[HSE06 on r2SCAN geometries] amorphous In-Ga-Zn oxide (In:Ga:Zn = 2:1:3), O atom (bonded to 2 In and 2 Zn; 3.32 Å from the defect) at an O vacancy (charge +2; the missing O was bonded to 2 In and 1 Zn; nearest metals Zn at 2.1 Å, In at 2.4 Å, In at 2.8 Å, Zn at 3.1 Å and Zn at 3.1 Å) (remark: such values missed their lab check; a learned potential made the glass; includes a lasting rearrangement of the glass): quadrupole coupling C_Q of ¹⁷O = 2.33 MHz
[r2SCAN meta-GGA] NTi [#225], ordered alloy with Al substituting for 1 of 8 Ti atoms, neutral Ti7AlN8 cell of symmetry Fm-3m, in tension along [100], other stresses relaxed: strain energy (at 15% tensile strain) = 197.9 meV/atom, strain energy (at 17.5% tensile strain) = 244.0 meV/atom, strain energy (at 20% tensile strain) = 288.6 meV/atom
[HSE06 hybrid DFT] alpha-Al2O3 [R-3c], Hf on Al's site next to interstitial H, net spin 1 μB at charge +1 and 0 μB at charge 0 (remark: one charge is never the lowest (negative U); such values missed their lab check): relaxation energy (charge +1, from the geometry of charge 0) = 1.71 eV, Huang Rhys factor (charge +1, from the geometry of charge 0) = 31, effective phonon energy (charge +1, along the +1/0 configuration coordinate) = 48 meV, relaxation energy (charge 0, from the geometry of charge +1) = 1.78 eV, Huang Rhys factor (charge 0, from the geometry of charge +1) = 31, effective phonon energy (charge 0, along the +1/0 configuration coordinate) = 50 meV
[HSE06-D3//r2SCAN+rVV10] O₃ adsorbed on GaAs(110) carrying a single OH on every top-layer Ga and a single H on every top-layer As, 0.74 intact molecules per nm² (remark: not checked against measurements; the surface is metastable, as it has a lower form; at best metastable, as a reacted form is lower in r2SCAN+rVV10; a bond of the surface opens): adsorption energy (negative if bound) = -1.64 eV
[HSE06 hybrid DFT] monoclinic Ga₂O₃, pair made of a substitutional Li impurity at the Ga site and a substitutional Zn impurity at the Ga site, most favourable atomic arrangement for each defect charge (remark: not checked against measurements): lowest principal value of the elastic dipole (positive if it expands the crystal) (charge -1, Fermi level at the valence band top) = 1.4 eV, middle principal value of the elastic dipole (positive if it expands the crystal) (charge -1, Fermi level at the valence band top) = 6.3 eV, highest principal value of the elastic dipole (positive if it expands the crystal) (charge -1, Fermi level at the valence band top) = 14.1 eV
[r2SCAN meta-GGA] VN [P-6m2], Mo migration by the vacancy mechanism, on V's site, paired with a vacancy of V: Bader charge of Mo (in the lowest state) = 1.56 e, magnetic moment of Mo (in the lowest state) = 0 μB, relaxation volume (in the lowest state) = 0.7 Å³, shortest Mo-N distance (in the lowest state) = 2.06 Å
[r2SCAN+rVV10] orthorhombic (Pca2_1) Hf₀.₅Zr₀.₅O₂(111) ferroelectric capacitor with Ru(0001) electrodes at zero bias, 6 cation planes thick, ordered alloy, hcp Ru strained to fit the film, abrupt single-domain model, polarization counted from cubic fluorite, with Zr in place of all the outermost cations at its top interface, polarized toward the top interface, planes counted from the interface that the polarization points away from (remark: not checked against measurements): out-of-plane polar cation-anion offset in cation plane 1 = 0.16 Å, out-of-plane polar cation-anion offset in cation plane 2 = 0.19 Å, out-of-plane polar cation-anion offset in cation plane 3 = 0.18 Å, out-of-plane polar cation-anion offset in cation plane 4 = 0.18 Å, out-of-plane polar cation-anion offset in cation plane 5 = 0.18 Å, out-of-plane polar cation-anion offset in cation plane 6 = 0.23 Å
[HSE06 hybrid DFT] near-interface Si_Al in an a-Al₂O₃/a-InGaZnO₄ stack, interface 1, depth 0.9 Å into a-Al₂O₃, 4 oxygen neighbors (remark: one site in one model): net spin moment (charge state +1) = 0.00 μB, length of the Si atom's shortest bond, to O (charge state +1) = 1.646 Å, intrinsic atomic orbital (IAO) charge of the Si atom (charge state +1) = 1.79 e
[r2SCAN meta-GGA] GaP, interstitial Ge (Geᵢ) diffusion, path: the lowest for long-range travel, charge +2 (remark: a rival form or path lies close; not checked against measurements): lowest principal value of the saddle's elastic dipole less the ground state's orientation average (positive if it expands the crystal) = -3.8 eV, middle principal value of the saddle's elastic dipole less the ground state's orientation average (positive if it expands the crystal) = -1.0 eV, highest principal value of the saddle's elastic dipole less the ground state's orientation average (positive if it expands the crystal) = 10.9 eV
[DD-RSH-CAM] YAl3N4 [Cm], Nb on Y's site, an ordered alloy: emission width at 300 K (hole capture at charge +1) = 0.63 eV
[harmonic transition-state theory on r2SCAN+rVV10//rev-vdW-DF2] surface step RuOF₄* + Si* → RuOF₃* + SiF* on an Ru(0001) slab carrying 11.8 preadsorbed Si atoms per nm², in-plane cell area 1.02 nm² (remark: the same calculation in rev-vdW-DF2 missed its lab check on clean surfaces' barriers; the surface itself rearranges; an adsorbed state may be short-lived; it may split as it lands; the layer has a lower arrangement that the search missed; the barrier may be too high, as the path starts above the reactants' lowest state; the layer rearranges into a higher form than its reference, and a lower one may exist; only an estimate, as no saddle converged; may be too fast, as any rise to the separated fragments isn't counted): log10 of the forward rate constant in s⁻¹ (200 °C, per site at unit coverages) = -5.2, log10 of the forward rate constant in s⁻¹ (300 °C, per site at unit coverages) = -2.0, log10 of the forward rate constant in s⁻¹ (400 °C, per site at unit coverages) = 0.2
[rev-vdW-DF2] an adlayer of atomic C on Al-terminated Ni2Al3(10-11), 1.21 nm² cell (remark: the surface itself rearranges): work function (9.9 per nm²) = 4.32 eV, mean Bader charge per adsorbate (9.9 per nm²) = -2.52 e, work function (12.4 per nm²) = 4.90 eV, mean Bader charge per adsorbate (12.4 per nm²) = -2.37 e
[r2SCAN ΔSCF on r2SCAN+rVV10 geometries] aminated (001) surface of monoclinic HfO₂ with 3.8 bridging NH₂ and 3.8 bridging OH groups per nm², C atom (in C5HF6O2; bonded to H and 2 C) of reacted hexafluoroacetylacetone (enol) (split into C5HF6O2 (on Hf) and H (on O)), adsorbed at an areal density of 0.95/nm² (remark: not checked against measurements; the surface is metastable, as it has a lower form; other products may be lower): core-level C 1s binding-energy shift (relative to C bonded to H and 2 C in gaseous Hhfac) = -2.54 eV, initial-state part of the C 1s shift (relative to C bonded to H and 2 C in gaseous Hhfac) = -1.33 eV, final-state (screening) part of the C 1s shift (relative to C bonded to H and 2 C in gaseous Hhfac) = -1.21 eV
[optB88-vdW//rev-vdW-DF2] (CH3)3CNH2 adsorbed on Rh(111) precovered with 1.9 (MeCp) per nm², 1.57 nm² cell (remark: the same calculation in rev-vdW-DF2 missed its lab check on clean surfaces; the clean surface's cell may differ in width): change in adsorption energy from the clean surface (positive if weaker) = 0.12 eV
[DFT (PBEsol)] Ni [#225], freestanding [110]-oriented nanowire, 0.61 nm in diameter,, periodic cell containing 7 atoms: density of states at the Fermi level = 2.74 states/(eV atom)
[LC-ωPBE-D3(BJ)/SMD//B3LYP-D4 with no outer waters] reaction [MoO₂(C₂O₄)(H₂O)₂] + C₂H₂O₄ ⇌ [MoO₂(C₂HO₄)₂(H₂O)] + H₂O in aqueous solution, ligand, in any protonation state: oxalate (remark: not checked against measurements, and ωB97M-V/SMD's mean absolute error on binding constants is 9.3 log units): log10 of the equilibrium constant at 25 °C = -1.6
[RPBE//rev-vdW-DF2] Si₂Cl₆ on Ni/Si-terminated NiSi(111) at an EtCp precoverage of 1.9 per nm², in-plane cell area 1.54 nm² (remark: the same calculation in rev-vdW-DF2 missed its lab check on clean surfaces; the clean surface's cell may differ in width): change in adsorption energy from the clean surface (positive if weaker) = -0.03 eV
[HSE06 + one-dimensional multiphonon theory] rutile O₂Sn [#136], substitutional Bi impurity at the Sn site, total spin moment of 0 μB in the +1 charge state and 1 μB in the 0 charge state (remark: from an extrapolated curve; near or past the s-wave limit, so it only shows fast capture; such values missed their lab check badly, and real capture can be far faster): direct multiphonon capture cross-section at 300 K (electron capture at charge +1) = 6.1e-13 cm², direct multiphonon capture cross-section at 150 K (electron capture at charge +1) = 1.1e-12 cm², direct multiphonon capture cross-section at 450 K (electron capture at charge +1) = 4.5e-13 cm², direct multiphonon capture coefficient at 300 K (electron capture at charge +1) = 1.5e-05 cm³/s, activation energy of the capture cross-section near 300 K (electron capture at charge +1) = -0.02 eV
[r2SCAN+rVV10] alpha-PdCl₂(110), reaction Pd(N2H4)* + N2H4(g) → Pd(N2H4)2* at a top Pd atom (originally bonded to 4 Cl), surface area of 1.55 nm² per cell (remark: not checked against measurements): reaction energy of the ligand's uptake = -1.98 eV
[RPBE//rev-vdW-DF2] CH₃N(CH₃)CHCH₂ on Al-terminated NiAl(100) (remark: the same calculation in rev-vdW-DF2 missed its lab check on binding energies): harmonic free energy of adsorption at 10 Pa (200 °C) = 0.25 eV, harmonic free energy of adsorption at 10 Pa (300 °C) = 0.56 eV, harmonic free energy of adsorption at 10 Pa (400 °C) = 0.86 eV
[ωB97X-D3(BJ)] the reactant complex of the gas-phase protolysis In(CH3)3 + CH3C(O)OH → In(CH3C(O)O)(CH3)2 + CH4, singlet: In-C distance (bond that the reaction breaks) = 2.20 Å, In-C Mayer bond order (bond that the reaction breaks) = 0.90, H-O distance (bond that the reaction breaks) = 0.98 Å, H-O Mayer bond order (bond that the reaction breaks) = 0.91, In-O distance (bond that the reaction forms) = 2.39 Å, In-O Mayer bond order (bond that the reaction forms) = 0.20
[PBEsol ΔSCF on r2SCAN geometries] Cu2O [Pn-3m], Na on Cu's site next to Na on Cu's site, charge 0, atom: Na with 4 O at 2.19 to 2.44 Å, part of the defect (remark: such values missed their lab check, which had only other elements): core-level Na 1s binding-energy shift (relative to Na on Cu's site at charge 0) = -0.11 eV
[HSE06 hybrid DFT] ordered Hf₀.₅Zr₀.₅O₂ [#65], substitutional Pt impurity at the Hf site, using elemental reference phases for the atomic chemical potentials (remark: a hybrid suits this metal reservoir poorly; not checked against measurements): formation energy with Fermi level in mid gap = 9.77 eV, most stable charge with Fermi level in mid gap = 0.00 e, formation energy with Fermi level at valence band top (charge +2) = 8.62 eV, formation energy with Fermi level at valence band top (charge +1) = 8.94 eV, formation energy with Fermi level at valence band top (charge 0) = 9.77 eV, formation energy with Fermi level at valence band top (charge -1) = 13.07 eV
[HISS] Si vacancy near the interface of nitrided SiO2 on Si(110), Si side of interface 1, depth 2.7 Å, site with 4 Si neighbors, EF = E_VBM of Si, Si reference (remark: one site in one model; a nearby site is lower; a lower state of another sort isn't counted; not checked against measurements): formation energy (charge -2) = 6.52 eV
[r2SCAN meta-GGA] 3C-SiC (F-43m) with Tl on 6.25% of the C sites (3.0×10²¹ cm⁻³), periodic array of neutral dopants, at the undoped r2SCAN lattice, no spin-orbit coupling (remark: not checked against measurements; the valence band edge is ill-defined): theoretical mean energy of the lowest majority-spin impurity band in the gap (above the valence band edge) = 1.12 eV, theoretical bottom of the lowest majority-spin impurity band in the gap (above the valence band edge) = 0.89 eV, theoretical top of the lowest majority-spin impurity band in the gap (above the valence band edge) = 1.66 eV, filling of the lowest majority-spin impurity band in the gap = 100 %, share on Tl of the lowest majority-spin impurity band in the gap = 29 %, share on Tl's neighbors of the lowest majority-spin impurity band in the gap = 26 %
[HSE06 hybrid DFT] MgO, interstitial Fe (Feᵢ) diffusion, path: the lowest for long-range travel, charge +2 (remark: a rival form or path lies close; not checked against measurements): migration volume (positive if pressure raises the barrier) = 0.7 Å³
[HSE06-D3(BJ)//r2SCAN+rVV10] five-coordinate site of GaF₃(011̄2), ligand transfer F* + Ga(CH3)3 → CH3* + GaF(CH3)2, which hands CH3 to a top Ga atom (originally bonded to 5 F), surface area of 2.01 nm² per cell (remark: not checked against measurements): reaction energy (from the separated reactants to the separated products) = 0.23 eV, reaction energy (from the separated reactants to the adsorbed products, before desorption) = -1.91 eV, desorption energy of the gaseous product = 2.14 eV
[transition-state theory on rev-vdW-DF2//r2SCAN+rVV10] 4H-SiC(112̄0), otherwise H-terminated, reaction H(g) + CH3* → CH4(g) (abstraction by a radical) at a surface Si atom, neighbouring C site occupied by H, cell area 1.07 nm² (remark: r2SCAN+rVV10 missed its lab check on barriers): log10 of the rate of crossing the barrier in s⁻¹ (from the gas at 1 Torr, per free site, 1100 °C) = 2.9, log10 of the rate of crossing the barrier in s⁻¹ (from the gas at 1 Torr, per free site, 1350 °C) = 3.3, log10 of the rate of crossing the barrier in s⁻¹ (from the gas at 1 Torr, per free site, 1600 °C) = 3.6
[harmonic transition-state theory on RPBE//rev-vdW-DF2] SiH₂Cl₂(ads) → SiHCl₂(ads) + H(ads) on TiSi₂(111) (C54 phase, Si termination, F precoverage 15.4 nm⁻²), in-plane cell area 1.36 nm² (remark: the layer has a lower arrangement that the search missed; the surface itself rearranges; counts from the reactant's rearranged layer; may include a further rebuilding of the surface; may be too fast, as any rise to the separated fragments isn't counted): log10 of the reaction probability per collision from the gas (300 °C, if the layer doesn't block it) = -24.5
[ωB97M-V/SMD//B3LYP-D4] the aqueous oxidation of the Si-Ge bond of Si(GeH3)2(OH)-GeH3 (a cluster model of SiGe) by H2O2 with HCl, 3 further explicit waters, etchant at 1 mol/L, its parts already together, multistep oxidation (remark: this method missed its lab check; in ωB97M-V/SMD it lies below a neighboring minimum, so is no barrier from that side): Gibbs energy of the first transition state relative to the separated reactants (Si-O forms and H transfer, 25 °C) = 48.7 kJ/mol
[ωB97M-V//ωB97X-D3(BJ)] gas-phase dissociation Zr(NHtBu)(OMe)3 → Zr(NHtBu)(OMe)2 + OCH3 (remark: not checked against measurements): bond dissociation energy at 0 K = 4.84 eV
[DD-RSH-CAM + a hydrogenic model with r2SCAN's band mass] BiSbTe3 [P2/m], interstitial Mg, an ordered alloy (remark: an unsure finite-size correction; a lower state may be missing; spin-orbit coupling matters here, and is left out; this method missed its lab check): transition level above valence band (+2/+1) = 0.47 eV, transition level below conduction band (+2/+1) = 0.00 eV, transition level above valence band (+1/0) = 0.47 eV, transition level below conduction band (+1/0) = 0.00 eV